Calculated properties

the intermediate in the aqueous cleavage of the Ga-N bond of Ga(OH)2(H2O)-NHGa(OH)2(H2O) (a cluster model of GaN) by HCl, 3 further explicit waters, etchant at 1 mol/L, its parts already together, a path on which the metal first binds the new group; at this point: with the bond whole and a new group other than water on the metal; ωB97M-V/SMD//B3LYP-D4; Wiberg index of the scissile Ga–N bond to the leaving group: 0.53; net atomic charge of the gallium centre from intrinsic atomic orbitals: 1.22 e; leaving-nitrogen IAO charge: -0.95 e; Wiberg index of the Ga–Cl bond just formed: 0.82
intermediate in the aqueous cleavage of the Ga-N bond of [Ga(OH)3-NH2]⁻ (a cluster model of GaN in an alkali) by H3PO4, 3 further explicit waters, etchant at 1 mol/L, a path on which the metal first binds the new group; at this point: with the bond whole and a new group other than water on the metal; ωB97M-V/SMD//B3LYP-D4; Wiberg index of the scissile Ga–N bond to the leaving group: 0.49; net atomic charge of the gallium centre from intrinsic atomic orbitals: 1.36 e; leaving-nitrogen IAO charge: -0.79 e
aqueous Ga(OH)2(H2O)-NHGa(OH)2(H2O), before any attack on the bond shown by the dash, its lowest tautomer has a proton moved; ωB97M-V/SMD//B3LYP-D4; Wiberg index of the scissile Ga–N bond to the leaving group: 0.54; net atomic charge of the gallium centre from intrinsic atomic orbitals: 1.39 e; leaving-nitrogen IAO charge: -0.96 e; E(HOMO): -10.765 eV; lowest virtual orbital energy εL (possibly a diffuse state): 0.337 eV
TS1 for Ga–N cleavage by HF in the GaN cluster model GaCl₂(H₂O)-NH₂ in aqueous solution, 3 further explicit waters, etchant at 1 mol/L, a path on which the metal first binds the new group; at this point: Ga-F forms and H transfer; ωB97M-V/SMD//B3LYP-D4; Wiberg index of the scissile Ga–N bond to the leaving group: 0.47; net atomic charge of the gallium centre from intrinsic atomic orbitals: 1.05 e; leaving-nitrogen IAO charge: -0.78 e; Wiberg bond order (WBO) of the forming gallium–fluorine bond: 0.23